DFT results

crystal & space group & case & lab value & method & result \\
\hline
MgNiZn3Zr & R3m & - & - & r2SCAN & volume 15.3 Å³/atom \\
MgN4Ta2 & Cmcm & - & - & HSE06 & computed band gap 1.26 eV \\
Co2Ge2Nd & I4/mmm & - & - & r2SCAN & bulk modulus 114 GPa \\
Ge15NbO48Sr16 & Fm-3m & - & - & r2SCANh & computed band gap 0.00 eV \\
Br6GdNa3(11-1) slab & P2_1/c & - & - & r2SCAN+rVV10 & surface energy 0.28 J/m2 \\
Cd2GeP4Si & I-4 & - & - & r2SCAN & computed band gap 1.62 eV \\
tetragonal AgTe2Tm & - & - & density = 7.78 g/cm³ (tetragonal, AgGdTe2 type, X-ray) & r2SCAN+rVV10 & density 7.80 g/cm³; energy above competing phases 0 meV/atom \\
ScTaO4 & I41md & - & - & G₀W₀@r2SCAN (with r2SCAN's spin-orbit coupling added) & computed least direct gap by G0W0 with spin-orbit coupling 5.42 eV; computed excess of the least direct gap over the band gap by G0W0 with spin-orbit coupling 0.26 eV \\
SbSc5Se4 & Immm & - & - & r2SCAN & density 5.14 g/cm³; energy above competing phases 44 meV/atom; cohesive energy 4.93 eV/atom; states at Fermi level 0.57 per eV per atom \\
AcO3Ti & Pm-3m & - & - & r2SCAN & volume 12.8 Å³/atom \\
Ag2CdS4Si & I-42m & Cu replacing Ag & - & the study of a defect (r2SCAN, against HSE06's band edges, with one trapped carrier's self-interaction removed) & defect's formation energy in mid-gap, under the growth that favours it 0.16 eV \\
Ba16CuGe15Si16 & R3 & - & - & r2SCAN & density 4.96 g/cm³; energy above competing phases 54 meV/atom; cohesive energy 4.02 eV/atom; states at Fermi level 0.16 per eV per atom \\